Relaxed structures from a DFT study of these cases:
- an N vacancy with added H near the interface of Si3N4 on the polar faces of GaN
- an N vacancy near the interface of Si3N4 on the polar faces of GaN

They can include metastable forms and reference structures, such as a clean host or a free molecule. Learned potentials proposed many of the starting structures, and made any amorphous part.

A periodic cell (Ga75H22N145Si50, charge +4), relaxed in HSE06:
292
Lattice="11.4786 0 0 -0.4415 11.4701 0 -0.2932 -0.2245 23.9293" pbc="T T T"
H 7.242 10.265 0.041
N 10.159 1.23 0.447
N 0.028 6.63 0.547
N 9.183 4.405 0.692
N 6.994 1.965 0.831
N 3.839 2.713 0.84
N 0.761 3.565 0.838
N 6.13 4.981 0.768
N 2.167 8.858 0.838
N 10.536 9.632 0.801
N 4.303 11.089 0.781
N 1.685 0.433 0.872
N 3.054 5.776 0.902
N 5.27 8.08 0.918
N 8.305 7.356 0.952
N 7.416 10.394 1.027
Ga 8.741 2.498 1.239
Ga 9.229 10.972 1.308
Ga 6.528 0.267 1.439
Ga 3.377 0.902 1.448
Ga 0.401 1.682 1.352
Ga 5.687 3.172 1.4
Ga 10.953 4.875 1.408
Ga 4.754 6.262 1.408
Ga 1.78 7.032 1.357
Ga 10.134 7.837 1.353
Ga 0.841 10.181 1.383
Ga 2.579 4.078 1.459
Ga 7.844 5.558 1.46
Ga 3.915 9.339 1.49
Ga 7.001 8.61 1.584
N 0.353 1.743 3.342
N 8.797 2.503 3.275
N 10.968 4.832 3.34
N 10.101 7.845 3.341
N 9.218 10.939 3.304
N 6.531 0.194 3.408
N 3.476 0.946 3.409
N 5.651 3.259 3.373
N 2.567 3.998 3.413
N 7.875 5.551 3.404
N 4.814 6.318 3.395
N 1.69 7.093 3.359
N 3.907 9.365 3.42
N 0.814 10.123 3.37
N 7.005 8.609 3.506
Ga 7.012 1.996 3.93
Ga 1.682 0.453 3.961
Ga 10.093 1.239 3.976
Ga 3.897 2.731 4.01
Ga 0.801 3.507 3.981
Ga 9.218 4.259 3.959
Ga 6.092 5.024 3.998
Ga 3.02 5.803 3.953
Ga -0.046 6.595 3.998
Ga 8.353 7.331 4.018
Ga 5.215 8.082 4.043
Ga 2.119 8.863 4.008
Ga 10.531 9.655 3.954
Ga 7.458 10.439 3.988
Ga 4.342 11.159 4.043
N 7.008 1.989 5.931
N 9.223 4.264 5.936
N 3.018 5.802 5.945
N 10.532 9.658 5.941
N 1.688 0.46 5.959
N 10.095 1.222 5.96
N 3.896 2.739 5.978
N 0.805 3.511 5.956
N 6.101 5.024 5.964
N -0.059 6.575 5.971
N 8.34 7.343 6.048
N 5.21 8.095 6.004
N 2.124 8.876 5.977
N 7.454 10.428 5.969
N 4.343 11.159 6.006
Ga 7.869 5.495 6.493
Ga 10.155 7.892 6.537
Ga 6.964 8.662 6.504
Ga 6.551 0.22 6.574
Ga 3.442 0.965 6.597
Ga 0.383 1.732 6.599
Ga 8.764 2.48 6.561
Ga 5.662 3.228 6.561
Ga 2.573 4.02 6.57
Ga 10.985 4.782 6.573
Ga 4.771 6.292 6.567
Ga 1.722 7.084 6.571
Ga 3.879 9.381 6.593
Ga 0.816 10.163 6.596
Ga 9.22 10.92 6.586
N 8.76 2.496 8.541
N 5.661 3.229 8.536
N 7.867 5.54 8.509
N 4.782 6.284 8.545
N 1.714 7.09 8.537
N 6.55 0.193 8.569
N 3.449 0.959 8.576
N 0.391 1.728 8.597
N 2.573 4.016 8.55
N 10.988 4.795 8.553
Ga 8.33 7.346 8.627
N 10.112 7.91 8.587
N 6.982 8.638 8.557
N 3.888 9.358 8.56
N 0.812 10.15 8.597
N 9.216 10.911 8.575
Ga 9.217 4.285 9.095
Ga 6.1 5.001 9.104
Ga -0.044 6.591 9.114
Ga 5.203 8.071 9.09
Ga 7.457 10.425 9.149
Ga 10.096 1.232 9.172
Ga 6.993 1.983 9.155
Ga 3.886 2.744 9.183
Ga 0.837 3.509 9.218
Ga 3.002 5.789 9.167
Ga 2.124 8.862 9.195
Ga 4.32 11.144 9.156
Ga 1.711 0.449 9.259
Ga 10.548 9.706 9.261
N 9.202 4.354 11.043
N 10.078 1.238 11.128
N 7.003 1.979 11.146
N 6.099 4.961 11.082
N 3.008 5.786 11.133
N -0.048 6.638 11.056
N 5.23 8.014 11.069
N 4.302 11.082 11.12
N 3.877 2.752 11.156
N 0.82 3.539 11.231
N 2.128 8.829 11.178
N 7.474 10.406 11.171
N 1.738 0.449 11.264
N 10.57 9.8 11.334
Ga 6.47 0.219 11.728
Ga 8.798 2.526 11.687
Ga 10.975 4.866 11.661
Ga 4.769 6.215 11.707
Ga 6.713 8.847 11.747
Ga 3.878 9.298 11.747
Ga 5.619 3.161 11.777
Ga 7.754 5.24 11.837
Ga 1.733 7.033 11.821
Ga 3.504 0.971 11.851
Ga 0.366 1.727 11.85
Ga 2.59 4.038 11.929
Ga 10.518 8.037 11.889
Ga 9.157 11.048 11.942
Ga 1.009 10.176 12.043
H 3.845 1.118 13.446
H 0.203 1.513 13.386
N 8.938 2.988 13.526
N 6.159 -0.007 13.56
N 10.822 5.199 13.588
N 8.12 5.795 13.581
N 5.059 6.03 13.585
N 10.024 7.804 13.645
N 6.974 8.236 13.568
N 1.397 7.146 13.728
N 4.057 8.646 13.738
N 5.566 3.108 13.845
N 2.937 4.282 13.795
N 9.047 0.032 13.958
H -0.003 4.515 14.025
N 1.577 9.827 13.96
H 6.533 3.34 14.091
Si 9.208 4.578 14.092
H 6.971 9.129 14.074
Si 8.469 7.374 14.185
H 4.278 9.563 14.154
Si -0.175 6.794 14.319
Si 5.38 7.508 14.259
Si 4.538 4.584 14.375
H 0.459 2.644 14.485
Si 2.367 8.347 14.511
H 9.355 11.041 14.537
Si 5.545 1.318 14.574
Si 8.842 1.784 14.735
Si 6.99 11.289 14.687
N 0.548 3.416 15.146
N 7.25 1.442 15.284
Si 2.175 3.909 15.285
Si 0.894 10.611 15.262
N 1.519 0.816 15.497
N 9.21 4.34 15.742
N 10.669 10.655 15.668
N 3.385 2.735 15.822
N 8.464 7.849 15.841
N 4.649 0.44 15.885
N 10.11 1.856 15.901
N 5.695 7.654 15.909
N 6.611 10.153 15.879
N -0.392 6.776 16.026
N 4.706 4.825 16.082
Si 10.628 3.469 16.196
N 2.807 8.037 16.165
Si -0.099 0.809 16.295
Si 3.015 1.181 16.283
H 9.02 5.09 16.396
N 1.949 5.26 16.397
Si 7.044 8.582 16.488
Si 9.813 7.58 16.928
Si 4.367 7.922 16.932
N 1.281 10.016 16.879
Si 5.264 10.859 16.93
Si 4.536 3.332 16.993
H 6.43 2.058 17.081
Si 3.442 5.386 17.215
Si 0.502 5.739 17.19
Si -0.372 10.201 17.302
N 4.241 9.57 17.511
N 11.075 4.217 17.624
Si 2.499 9.168 17.619
N 5.677 2.334 17.711
H 6.818 6.045 17.849
N 2.579 1.362 17.914
N 10.288 8.919 17.93
N -0.145 0.318 17.996
N 9.397 6.422 18.09
N 4.069 6.689 18.102
N 6.827 0.103 18.154
N 3.491 3.993 18.191
N 7.085 8.765 18.165
H 2.052 0.615 18.342
N 0.601 6.759 18.588
Si 7.928 5.985 18.818
H 8.678 2.164 18.874
Si 7.363 10.368 18.895
Si 2.683 2.719 18.951
N 9.663 2.211 19.107
Si 10.065 3.887 19.076
Si 5.87 1.275 19.163
N 2.109 8.848 19.331
Si 10.367 0.687 19.431
N 8.366 4.425 19.354
Si 10.57 6.511 19.393
N 8.976 10.678 19.487
Si 10.1 9.299 19.649
Si 6.503 8.119 19.749
Si 4.283 6.266 19.843
N 4.977 -0.093 19.948
N 1.327 3.029 19.981
Si 1.605 7.266 19.95
N 3.871 2.258 20.076
N 10.948 4.978 20.079
N 5.43 4.892 20.172
N 2.567 5.86 20.264
N 7.499 6.853 20.259
N 9.886 7.774 20.315
N 4.892 7.919 20.269
N 6.643 9.75 20.324
N 6.419 2.469 20.36
N 2.141 0.322 20.493
Si 7.118 4.04 20.451
Si 1.142 4.656 20.628
N -0.028 9.893 20.576
Si 1.717 10.067 20.581
Si 3.777 0.711 20.803
Si 4.91 3.349 20.761
Si 4.778 9.732 20.812
N 10.994 0.929 21.14
Si 1.134 1.595 21.063
H -0.385 10.703 21.098
N 0.691 7.36 21.543
Si 8.693 7.37 21.486
H 0.147 8.221 21.497
N 3.136 9.888 21.668
Si 7.261 10.092 21.929
N 8.37 0.278 22.149
N 7.362 4.3 22.182
N 0.779 4.829 22.33
N 8.197 8.739 22.331
N 4.515 3.623 22.41
N 9.547 6.023 22.365
N 5.527 10.14 22.405
H 7.562 0.832 22.451
N 4.074 0.934 22.473
Si 9.806 1.254 22.508
N 1.676 2.296 22.544
N 10.121 3.029 22.527
H 5.478 6.113 22.566
Si -0.168 6.231 22.647
Si 8.97 4.392 22.843
Si 5.782 4.718 22.942
Si 3.426 2.4 23.048
Si 0.379 3.349 23.044
Si 4.051 10.825 22.96
H 1.932 8.636 23.748
H 10.172 9.385 23.711
H 5.03 7.916 23.83
H 7.955 7.294 23.872

A periodic cell (Ga75H22N145Si50, charge +4), relaxed in HSE06:
292
Lattice="11.4786 0 0 -0.4415 11.4701 0 -0.2932 -0.2245 23.9293" pbc="T T T"
H 7.242 10.272 0.04
N 10.159 1.232 0.448
N 0.027 6.632 0.546
N 9.183 4.406 0.693
N 6.994 1.968 0.833
N 3.839 2.716 0.841
N 0.761 3.567 0.838
N 6.131 4.984 0.768
N 2.168 8.86 0.838
N 10.537 9.634 0.8
N 4.303 11.092 0.782
N 1.686 0.436 0.874
N 3.055 5.779 0.902
N 5.271 8.083 0.918
N 8.306 7.358 0.952
N 7.416 10.397 1.026
Ga 8.742 2.5 1.239
Ga 9.23 10.974 1.307
Ga 6.528 0.27 1.439
Ga 3.378 0.904 1.448
Ga 0.401 1.684 1.352
Ga 5.687 3.176 1.4
Ga 10.953 4.877 1.408
Ga 4.755 6.265 1.407
Ga 1.78 7.035 1.356
Ga 10.135 7.839 1.353
Ga 0.842 10.183 1.382
Ga 2.58 4.081 1.458
Ga 7.845 5.561 1.46
Ga 3.916 9.341 1.49
Ga 7.002 8.613 1.582
N 0.355 1.747 3.342
N 8.8 2.507 3.276
N 10.97 4.836 3.342
N 10.104 7.849 3.341
N 9.221 10.943 3.304
N 6.533 0.198 3.408
N 3.479 0.951 3.409
N 5.653 3.264 3.375
N 2.57 4.003 3.412
N 7.878 5.554 3.405
N 4.817 6.321 3.394
N 1.693 7.096 3.358
N 3.909 9.369 3.419
N 0.816 10.126 3.37
N 7.008 8.613 3.504
Ga 7.014 2 3.929
Ga 1.684 0.457 3.959
Ga 10.095 1.242 3.975
Ga 3.899 2.736 4.01
Ga 0.805 3.511 3.981
Ga 9.22 4.263 3.959
Ga 6.094 5.029 4
Ga 3.023 5.808 3.953
Ga -0.042 6.599 3.997
Ga 8.355 7.335 4.017
Ga 5.218 8.086 4.041
Ga 2.122 8.867 4.008
Ga 10.534 9.659 3.954
Ga 7.46 10.443 3.987
Ga 4.344 11.162 4.043
N 7.011 1.994 5.931
N 9.227 4.269 5.94
N 3.025 5.808 5.946
N 10.535 9.663 5.941
N 1.691 0.465 5.957
N 10.099 1.227 5.96
N 3.9 2.746 5.978
N 0.812 3.515 5.957
N 6.106 5.031 5.968
N -0.053 6.581 5.972
N 8.344 7.348 6.049
N 5.214 8.101 5.999
N 2.129 8.88 5.976
N 7.458 10.433 5.965
N 4.346 11.164 6.005
Ga 7.875 5.503 6.494
Ga 10.159 7.897 6.535
Ga 6.965 8.669 6.505
Ga 6.555 0.225 6.574
Ga 3.445 0.971 6.594
Ga 0.387 1.736 6.597
Ga 8.767 2.483 6.559
Ga 5.666 3.234 6.559
Ga 2.58 4.028 6.572
Ga 10.992 4.787 6.569
Ga 4.776 6.303 6.571
Ga 1.73 7.089 6.572
Ga 3.885 9.385 6.593
Ga 0.821 10.168 6.593
Ga 9.222 10.924 6.586
N 8.765 2.501 8.543
N 5.666 3.236 8.537
N 7.877 5.546 8.521
N 4.792 6.299 8.55
N 1.724 7.095 8.539
N 6.986 8.645 8.544
N 6.554 0.199 8.566
N 3.451 0.969 8.571
N 0.395 1.734 8.596
N 2.583 4.029 8.555
N 11 4.799 8.552
Ga 8.333 7.358 8.626
N 10.119 7.914 8.589
N 3.894 9.363 8.557
N 0.817 10.156 8.592
N 9.218 10.916 8.573
Ga 9.231 4.287 9.079
Ga 6.101 5.009 9.097
Ga -0.033 6.596 9.108
Ga 5.216 8.086 9.112
Ga 4.321 11.151 9.149
Ga 10.101 1.234 9.17
Ga 6.995 1.987 9.153
Ga 3.892 2.75 9.183
Ga 0.849 3.513 9.216
Ga 3.017 5.8 9.177
Ga 2.131 8.869 9.194
Ga 7.456 10.424 9.157
Ga 1.716 0.453 9.255
Ga 10.553 9.714 9.253
N 9.234 4.356 11.043
N 10.083 1.243 11.128
N 7.006 1.988 11.148
N 6.111 4.97 11.087
N 3.035 5.801 11.149
N -0.033 6.636 11.052
N 5.242 8.045 11.079
N 4.293 11.095 11.105
N 3.884 2.76 11.157
N 0.837 3.542 11.233
N 2.129 8.837 11.176
N 7.466 10.416 11.159
N 1.736 0.453 11.258
N 10.573 9.807 11.326
Ga 6.465 0.215 11.712
Ga 8.797 2.515 11.69
Ga 11.004 4.869 11.657
Ga 4.799 6.249 11.729
Ga 3.886 9.306 11.74
Ga 0.372 1.728 11.848
Ga 5.622 3.16 11.787
Ga 7.789 5.248 11.752
Ga 1.745 7.043 11.822
Ga 6.725 8.871 11.844
Ga 3.502 0.974 11.851
Ga 2.608 4.05 11.93
Ga 10.522 8.044 11.857
Ga 9.146 11.042 11.928
Ga 1.014 10.18 12.043
H 3.801 1.109 13.44
H 0.198 1.523 13.384
N 6.123 -0.038 13.537
N 8.919 2.956 13.541
N 6.983 8.205 13.544
N 10.776 5.195 13.585
N 8.073 5.76 13.636
N 5.149 6.018 13.614
N 9.993 7.76 13.596
N 1.377 7.141 13.726
N 4.053 8.632 13.729
N 2.939 4.31 13.799
N 9.04 -0.009 13.944
N 5.559 3.093 13.854
H -0.047 4.505 14.034
H 7.11 5.585 13.97
N 1.576 9.818 13.959
H 6.533 3.287 14.104
Si 9.223 4.516 14.127
H 4.27 9.555 14.136
Si 8.431 7.525 14.179
Si 5.456 7.569 14.23
Si -0.195 6.792 14.316
Si 4.537 4.591 14.387
H 0.455 2.641 14.482
Si 2.37 8.336 14.508
H 9.344 10.99 14.519
Si 5.557 1.284 14.579
Si 6.964 11.19 14.642
Si 8.832 1.712 14.729
N 0.533 3.426 15.13
N 7.244 1.376 15.255
Si 2.166 3.916 15.283
Si 0.897 10.602 15.264
N 1.509 0.81 15.494
N 10.671 10.633 15.67
N 3.364 2.739 15.822
N 9.198 4.321 15.773
N 8.472 7.88 15.849
N 4.64 0.441 15.888
N 10.107 1.835 15.889
N 5.702 7.642 15.906
N 6.582 10.162 15.912
N -0.405 6.773 16.02
N 4.707 4.818 16.091
Si 10.625 3.443 16.208
N 2.807 8.031 16.163
Si -0.105 0.789 16.293
Si 3.007 1.18 16.279
H 9.062 5.1 16.409
N 1.945 5.261 16.397
Si 7.029 8.598 16.475
Si 9.808 7.584 16.934
Si 4.372 7.917 16.919
N 1.288 10.014 16.882
Si 5.265 10.862 16.939
Si 4.523 3.324 16.995
H 6.419 2.05 17.084
Si 3.439 5.385 17.219
Si 0.497 5.737 17.187
Si -0.363 10.191 17.307
N 4.241 9.565 17.512
N 11.076 4.208 17.624
Si 2.506 9.162 17.62
N 5.668 2.331 17.712
H 6.815 6.037 17.846
N 2.574 1.36 17.913
N 10.296 8.912 17.939
N -0.148 0.309 17.995
N 9.393 6.415 18.086
N 4.066 6.689 18.1
N 6.827 0.111 18.169
N 3.482 3.989 18.192
N 7.083 8.763 18.163
H 2.064 0.606 18.347
N 0.596 6.753 18.585
Si 7.923 5.981 18.816
H 8.674 2.156 18.875
Si 7.36 10.365 18.895
Si 2.676 2.716 18.952
N 9.661 2.205 19.103
Si 10.061 3.882 19.079
Si 5.869 1.272 19.169
N 2.104 8.844 19.332
Si 10.365 0.68 19.431
N 8.362 4.421 19.354
Si 10.566 6.507 19.391
N 8.975 10.673 19.49
Si 6.5 8.118 19.742
Si 10.098 9.296 19.655
Si 4.28 6.268 19.841
Si 1.601 7.263 19.948
N 4.971 -0.094 19.952
N 1.318 3.026 19.981
N 3.861 2.259 20.081
N 10.943 4.975 20.079
N 5.425 4.891 20.172
N 2.563 5.857 20.262
N 7.494 6.85 20.256
N 9.881 7.769 20.315
N 4.889 7.918 20.269
N 6.64 9.747 20.325
N 6.413 2.47 20.363
N 2.137 0.319 20.494
Si 7.113 4.039 20.452
Si 1.138 4.654 20.627
N -0.031 9.889 20.583
Si 1.714 10.063 20.582
Si 3.772 0.71 20.805
Si 4.904 3.349 20.761
Si 4.776 9.729 20.813
N 10.99 0.928 21.14
Si 1.13 1.593 21.064
H -0.388 10.699 21.104
N 0.688 7.357 21.541
Si 8.688 7.365 21.485
H 0.145 8.219 21.496
N 3.133 9.885 21.67
Si 7.258 10.088 21.928
N 8.368 0.274 22.151
N 7.359 4.3 22.183
N 0.776 4.827 22.329
N 8.194 8.735 22.332
N 4.513 3.624 22.411
N 9.544 6.021 22.365
N 5.525 10.138 22.407
H 7.559 0.829 22.452
N 4.07 0.933 22.475
Si 9.803 1.252 22.508
N 1.673 2.295 22.544
N 10.118 3.028 22.527
H 5.475 6.114 22.565
Si -0.17 6.23 22.646
Si 8.967 4.391 22.843
Si 5.78 4.718 22.942
Si 3.424 2.4 23.048
Si 0.376 3.348 23.044
Si 4.05 10.825 22.961
H 1.933 8.639 23.747
H 10.173 9.387 23.711
H 5.031 7.92 23.829
H 7.957 7.298 23.872

A periodic cell (Ga75H22N145Si50, charge +4), relaxed in HSE06:
292
Lattice="11.4786 0 0 -0.4415 11.4701 0 -0.2932 -0.2245 23.9293" pbc="T T T"
H 7.232 10.274 0.039
N 10.156 1.229 0.445
N 0.025 6.629 0.548
N 9.181 4.404 0.693
N 6.991 1.966 0.83
N 3.836 2.713 0.84
N 0.758 3.564 0.839
N 6.127 4.982 0.767
N 2.163 8.858 0.839
N 10.533 9.632 0.801
N 4.301 11.089 0.78
N 1.681 0.433 0.873
N 3.051 5.776 0.901
N 5.266 8.081 0.916
N 8.302 7.356 0.951
N 7.411 10.395 1.025
Ga 8.738 2.498 1.238
Ga 9.225 10.972 1.306
Ga 6.524 0.269 1.44
Ga 3.374 0.902 1.447
Ga 0.397 1.681 1.352
Ga 5.684 3.174 1.4
Ga 10.95 4.874 1.409
Ga 4.751 6.263 1.406
Ga 1.777 7.033 1.359
Ga 10.131 7.837 1.354
Ga 0.837 10.181 1.383
Ga 2.577 4.079 1.459
Ga 7.842 5.559 1.459
Ga 3.912 9.34 1.489
Ga 6.997 8.611 1.58
N 0.348 1.745 3.342
N 8.793 2.506 3.274
N 10.964 4.834 3.341
N 10.098 7.847 3.342
N 9.214 10.941 3.303
N 6.527 0.197 3.407
N 3.472 0.949 3.408
N 5.647 3.263 3.373
N 2.563 4.001 3.413
N 7.872 5.553 3.403
N 4.81 6.32 3.393
N 1.686 7.094 3.36
N 3.902 9.368 3.418
N 0.809 10.124 3.37
N 7.001 8.612 3.502
Ga 7.008 2 3.93
Ga 1.678 0.456 3.959
Ga 10.088 1.241 3.975
Ga 3.894 2.734 4.01
Ga 0.798 3.51 3.981
Ga 9.214 4.262 3.958
Ga 6.088 5.027 3.998
Ga 3.017 5.806 3.954
Ga -0.05 6.597 3.999
Ga 8.348 7.333 4.017
Ga 5.211 8.085 4.041
Ga 2.115 8.865 4.008
Ga 10.526 9.657 3.954
Ga 7.453 10.442 3.986
Ga 4.338 11.161 4.042
N 7.002 1.994 5.93
N 9.218 4.269 5.937
N 3.016 5.808 5.947
N 10.526 9.661 5.944
N 1.683 0.463 5.957
N 10.089 1.226 5.96
N 3.892 2.745 5.976
N 0.802 3.515 5.956
N 6.097 5.031 5.964
N -0.063 6.579 5.975
N 8.335 7.347 6.046
N 5.206 8.1 5.999
N 2.12 8.879 5.978
N 7.449 10.433 5.964
N 4.337 11.163 6.004
Ga 7.865 5.501 6.495
Ga 10.147 7.895 6.535
Ga 6.957 8.668 6.504
Ga 6.546 0.225 6.573
Ga 3.438 0.97 6.593
Ga 0.378 1.736 6.595
Ga 8.757 2.485 6.56
Ga 5.658 3.235 6.562
Ga 2.571 4.025 6.57
Ga 10.98 4.784 6.572
Ga 4.769 6.301 6.572
Ga 1.72 7.088 6.572
Ga 3.877 9.384 6.592
Ga 0.812 10.167 6.592
Ga 9.211 10.924 6.585
N 8.753 2.504 8.54
N 5.657 3.239 8.537
N 7.864 5.546 8.511
N 4.782 6.297 8.549
N 1.709 7.093 8.543
N 6.976 8.646 8.542
N 6.543 0.201 8.565
N 3.442 0.969 8.569
N 0.385 1.734 8.592
N 2.571 4.025 8.55
N 10.984 4.798 8.557
Ga 8.318 7.355 8.63
N 10.105 7.913 8.598
N 3.883 9.363 8.556
N 0.806 10.154 8.595
N 9.205 10.918 8.575
Ga 9.21 4.291 9.097
Ga 6.096 5.011 9.111
Ga -0.048 6.592 9.105
Ga 5.206 8.086 9.11
Ga 10.089 1.24 9.166
Ga 6.985 1.989 9.156
Ga 3.884 2.751 9.183
Ga 0.837 3.512 9.215
Ga 3.006 5.795 9.17
Ga 2.123 8.868 9.193
Ga 10.539 9.716 9.245
Ga 7.442 10.425 9.157
Ga 4.311 11.152 9.15
Ga 1.706 0.456 9.25
N 9.198 4.361 11.047
N 10.071 1.25 11.121
N 6.996 1.989 11.147
N 6.1 4.976 11.091
N 3.016 5.793 11.135
N -0.054 6.628 11.066
N 5.231 8.049 11.073
N 4.282 11.097 11.106
N 3.876 2.761 11.154
N 0.824 3.539 11.231
N 2.121 8.833 11.178
N 7.452 10.416 11.158
N 1.727 0.455 11.25
N 10.556 9.808 11.351
Ga 6.452 0.222 11.714
Ga 8.787 2.534 11.685
Ga 10.973 4.849 11.655
Ga 4.781 6.25 11.721
Ga 3.885 9.309 11.74
Ga 0.359 1.726 11.845
Ga 5.615 3.173 11.785
Ga 7.753 5.265 11.843
Ga 1.75 7.037 11.819
Ga 10.539 8.042 11.836
Ga 6.72 8.865 11.843
Ga 3.493 0.981 11.851
Ga 2.598 4.044 11.931
Ga 9.12 11.063 11.919
Ga 1.023 10.19 12.037
H 3.766 1.106 13.437
H 0.198 1.506 13.381
N 6.123 -0.009 13.544
N 8.954 2.982 13.53
N 6.989 8.217 13.545
N 10.849 5.212 13.592
N 8.223 5.817 13.56
N 5.061 6.056 13.596
N 1.429 7.145 13.735
N 10.058 7.868 13.697
N 4.077 8.668 13.73
N 2.938 4.292 13.797
N 9.037 0.013 13.931
N 5.563 3.112 13.854
H 0.029 4.518 14.029
N 1.572 9.81 13.957
H 6.531 3.343 14.096
Si 9.238 4.567 14.101
H 10.243 8.786 14.123
H 4.304 9.593 14.129
Si 8.365 7.406 14.187
Si 5.466 7.562 14.22
Si 4.541 4.615 14.374
Si -0.091 6.734 14.365
H 0.464 2.634 14.478
Si 2.416 8.353 14.508
H 9.342 11.031 14.51
Si 5.574 1.316 14.589
Si 6.969 11.212 14.642
Si 8.837 1.75 14.719
N 0.548 3.413 15.133
N 7.257 1.399 15.26
Si 2.18 3.902 15.283
Si 0.924 10.602 15.27
N 1.518 0.805 15.501
N 9.224 4.33 15.749
N 10.687 10.607 15.65
N 3.378 2.733 15.827
N 8.487 7.87 15.839
N 4.653 0.447 15.893
N 10.113 1.831 15.884
N 5.716 7.646 15.9
N 6.601 10.173 15.91
N -0.381 6.765 16.042
N 4.703 4.824 16.085
Si 10.633 3.443 16.196
N 2.825 8.032 16.163
Si -0.104 0.78 16.282
Si 3.019 1.179 16.287
H 9.05 5.084 16.403
N 1.946 5.254 16.396
Si 7.043 8.603 16.465
Si 9.81 7.567 16.942
Si 4.392 7.917 16.918
N 1.302 10.008 16.884
Si 5.277 10.865 16.938
Si 4.534 3.332 16.992
H 6.433 2.06 17.089
Si 3.445 5.388 17.213
Si 0.508 5.715 17.211
Si -0.352 10.178 17.304
N 4.256 9.566 17.513
N 11.08 4.195 17.626
Si 2.523 9.157 17.624
N 5.679 2.339 17.716
H 6.821 6.032 17.843
N 2.576 1.359 17.916
N 10.302 8.902 17.935
N -0.15 0.295 17.98
N 9.4 6.404 18.092
N 4.072 6.691 18.099
N 6.835 0.114 18.171
N 3.488 3.993 18.191
N 7.093 8.764 18.155
H 2.067 0.606 18.354
N 0.603 6.743 18.598
H 8.688 2.143 18.829
Si 7.925 5.972 18.817
Si 7.366 10.364 18.892
Si 2.684 2.718 18.951
N 9.664 2.195 19.098
Si 10.064 3.872 19.08
Si 5.873 1.273 19.17
N 2.112 8.839 19.332
Si 10.369 0.673 19.426
N 8.366 4.412 19.355
Si 10.57 6.498 19.4
N 8.981 10.665 19.487
Si 6.506 8.116 19.736
Si 10.103 9.29 19.653
Si 4.287 6.264 19.84
N 4.976 -0.096 19.949
N 1.328 3.025 19.982
Si 1.609 7.26 19.957
N 3.87 2.256 20.076
N 10.946 4.964 20.082
N 5.431 4.888 20.171
N 2.571 5.855 20.268
N 7.499 6.848 20.253
N 9.886 7.764 20.316
N 4.896 7.916 20.266
N 6.645 9.744 20.321
N 6.417 2.465 20.369
N 2.141 0.316 20.492
Si 7.117 4.032 20.454
Si 1.144 4.65 20.631
N -0.025 9.885 20.577
Si 1.72 10.061 20.581
Si 3.777 0.709 20.802
Si 4.908 3.347 20.762
Si 4.781 9.727 20.81
N 10.994 0.925 21.134
Si 1.134 1.591 21.062
H -0.383 10.696 21.099
N 0.692 7.354 21.546
Si 8.69 7.362 21.484
H 0.149 8.216 21.499
N 3.137 9.882 21.669
Si 7.262 10.085 21.926
N 8.37 0.272 22.145
N 7.36 4.298 22.183
N 0.778 4.825 22.332
N 8.198 8.733 22.33
H 7.561 0.827 22.441
N 4.512 3.623 22.41
N 9.546 6.018 22.364
N 5.529 10.137 22.404
N 4.072 0.932 22.472
Si 9.804 1.25 22.505
N 1.674 2.292 22.544
N 10.119 3.025 22.525
H 5.477 6.113 22.563
Si -0.169 6.227 22.65
Si 8.968 4.388 22.843
Si 5.78 4.717 22.942
Si 3.424 2.397 23.048
Si 0.376 3.344 23.045
Si 4.052 10.823 22.959
H 1.928 8.636 23.748
H 10.168 9.383 23.711
H 5.025 7.917 23.828
H 7.954 7.296 23.871
